First-principles data

Crystal; Symmetry; System; Method; Remark; Result
non-crystalline In–Ga–Zn oxide with [In]:[Ga]:[Zn] = 1:3:6; -; "O atom (neighbours Ga at 1.80 Å (which has 4 O), Zn at 1.91 Å (4 O), Zn at 1.92 Å (5 O); 3.78 Å from the defect) at an O vacancy (charge 0; the missing O was bonded to 2 Ga and 1 Zn; nearest metals Ga at 1.0 Å, Ga at 2.0 Å, Zn at 2.4 Å, Zn at 3.1 Å and Zn at 3.6 Å)"; r²SCAN with a full core hole; "such values missed their lab check; a learned potential made the glass"; "chemical shift of the O K absorption edge onset vs. the same atom with the defect absent -0.09 eV; centre-of-gravity shift of the O K-edge absorption spectrum with respect to the same atom in the defect-free cell 0.01 eV"
ZrN; Fm-3m; Ga migration by the vacancy mechanism, on N's site, paired with a vacancy of N; RPBE on r²SCAN geometries; the same calculation in r2SCAN missed its lab check; activation energy of diffusion at a fixed vacancy concentration 2.81 eV
monoclinic ZrO2; P21/c; complex formed by Nb replacing Zr and Si replacing Zr (NbZr–SiZr), charge 0, spin 1/2, about C1 symmetry, nucleus: Zr with 7 O at 2.03 to 2.36 Å, 3.5 Å from the atom with the most spin; DD-PBE0 on HSE06 geometries; "hardly checked against measurements for such a metal; the isotropic part lacks core polarization"; ⁹¹Zr dipolar hyperfine term T (A∥ = a_iso + 2T) -0.56 MHz
hydroxylated hexagonal La2O3(0001) at a coverage of 10.0 OH per nm²; -; "reaction O-AlEt2* + H2O → O-AlEt(OH)* + C2H6 (co-reactant's ligand exchange; following O-H* + AlEt3 → O-AlEt2* + C2H6; the grafted Al is bonded to one O and one OH of the surface), lateral cell area of 1.20 nm²"; r²SCAN+rVV10; the saddle covers only a later part of the step; minimum possible magnitude of the imaginary frequency at the saddle point 161 cm⁻¹